Simulation summary

monoclinic Mg2Sr2Sb3 (C2/m, monoclinic) by r2SCAN+rVV10 → largest phonon frequency in the Brillouin zone 280 cm-1, arithmetic mean of the phonon frequencies 134 cm-1, Debye temperature Θ_D based on the mean phonon frequency ⟨ω⟩ 258 K, widest phononic band gap 26 cm-1, phonon zero-point energy E_ZP 25.0 meV/atom, specific heat c_v at 298 K 0.284 kJ/(kg K)
monoclinic NaSH (P2_1/m, monoclinic) by DFT (r2SCAN) → lattice vibrational free energy at 50 K 88 meV/atom, lattice vibrational free energy at 100 K 85 meV/atom, lattice vibrational free energy at 200 K 69 meV/atom, lattice vibrational free energy at 298 K 45 meV/atom, lattice vibrational free energy at 600 K -68 meV/atom, lattice vibrational free energy at 1000 K -269 meV/atom
monoclinic LaPb6O7Cl (C2/m, monoclinic) by hybrid DFT (HSE06) → electronic dielectric constant 5.10, refractive index n 2.26, birefringence Δn 0.080, reflectivity below the band gap 0.149, electronic dipole polarizability 42.3 Å³ per formula unit
monoclinic ordered Bi2Te2.5Se0.5 (C2/m, monoclinic), hole carriers by HSE06 with spin–orbit coupling → max. power factor/τ (T = 300 K) 3.7 ×10¹⁰ W/(m K² s), max. power factor/τ (T = 600 K) 4.1 ×10¹⁰ W/(m K² s), max. power factor/τ (T = 900 K) 1.8 ×10¹⁰ W/(m K² s)
monoclinic WMgO4 (P2/c, monoclinic), hole carriers by HSE06 with spin–orbit coupling → 900 K Seebeck coefficient when doped to 1e+18 carriers per cubic centimeter 810 μV/K, 900 K Seebeck coefficient when doped to 1e+19 carriers per cubic centimeter 612 μV/K, 900 K Seebeck coefficient when doped to 1e+20 carriers per cubic centimeter 415 μV/K, 900 K Seebeck coefficient when doped to 1e+21 carriers per cubic centimeter 230 μV/K
tetragonal ordered Mg0.25Cd0.25Zn0.5O (I-42m, tetragonal) by DFT (r2SCAN) → static k value 9
monoclinic AuAgTe4 (P2/c, monoclinic) by r2SCAN with spin–orbit coupling (remark: The undoped crystal's own electrons and holes change the coefficient by 10 μV/K or more up to 10²⁰ per cm³ at 300 K, up to 10²⁰ at 600 K and up to 10²⁰ at 900 K, and the second set's often at heavier doping and lower temperature too. Those values, of which some even have their sign reversed, hang on the overlap, and on giving electrons and holes the same relaxation time. r2SCAN can close a real gap. HSE06 gives these bands a gap of 0.05 eV) → electrical conductivity divided by relaxation time (undoped, third-best conducting axis, 300 K) 3.2 ×10¹⁸ per Ω m s, electrical conductivity divided by relaxation time (undoped, third-best conducting axis, 600 K) 6.0 ×10¹⁸ per Ω m s, electrical conductivity divided by relaxation time (undoped, third-best conducting axis, 900 K) 11 ×10¹⁸ per Ω m s
trigonal AlGeTe3 (P-31m, trigonal), at 300 kelvin by r2SCAN+rVV10 → median velocity of phonons carrying heat along the worst-conducting direction 1.3 km/s, median phonon scattering time for heat-carrying modes in the direction of poorest heat conduction 57 ps